Simulation summary

Formula; System; Method; Remark; Result
GaN(0001) surface with spectator H adatoms away from the reaction site; reaction CH3* + H* → CH4(g) (recombinative desorption) at two neighbouring top atoms (Ga-CH3 and Ga-H), three-quarters of the surface atoms H-terminated, A = 1.05 nm² per cell; rev-vdW-DF2//r2SCAN+rVV10; r2SCAN+rVV10 missed its lab check on barriers; "activation energy 2.33 eV; Eb,rev referenced to the adsorbed products 0.60 eV"
bare Ir(111); reaction Ru(tmm)(CO)3 → Ru(tmm)(CO)2* + CO* (Ru(tmm)(CO)3 = tricarbonyl(trimethylenemethane)ruthenium), 1.02 nm² cell; r2SCAN+rVV10; "this method missed its lab check on barriers; the adsorbed molecule has a nearly broken bond"; activation barrier from the adsorbed state 0.40 eV